First-principles data

Ga$_{2}$AgNaO$_{4}$ (P-3m1) by r2SCAN → B$_{0}$ 146 GPa
CoFeP (Pnma) by r2SCAN → B$_{0}$ 192 GPa
NbCuO$_{3}$ (C2/m) by r2SCAN → B$_{0}$ 52 GPa
Sc3N2S (P-3m1) by r2SCAN → B$_{0}$ 165 GPa
FeMn$_{3}$S$_{6}$ (R-3) by r2SCAN → B$_{0}$ 55 GPa
V$_{2}$Mg$_{3}$O$_{8}$ (Cmce) by r2SCAN+U → B$_{0}$ 121 GPa
D03 WTa$_{3}$ by r2SCAN → B$_{0}$ 230 GPa
SnTaS2 (P63/mmc) by r2SCAN → B$_{0}$ 80 GPa
Y3Ga5O12 (Ia-3d) by r2SCAN → B$_{0}$ 176 GPa; vs expt.: bulk modulus = 175 GPa (garnet, single crystal, from measured elastic constants, Brillouin scattering)
Al$_{2}$Sr$_{3}$Ge$_{2}$ (Immm) by r2SCAN → B$_{0}$ 44 GPa
In$_{9}$Cu$_{4}$Ca$_{11}$ (Cmmm) by r2SCAN → B$_{0}$ 41 GPa
Sc2HfN3 (C2/m) by r2SCAN → B$_{0}$ 234 GPa